Simulation summary

Formula	Symmetry	Case	Method	a-axis lattice constant [Å]	Lattice constant c [Å]	Density ρ [g cm⁻³]	⟨d_NN⟩ [Å]	Minimum distance from Ag to any other atom [Å]
silver aluminate (AgAlO₂)	I4mm, #107	at 8 GPa	r2SCAN+D3(BJ)	3.590	7.873	5.460	1.929	2.328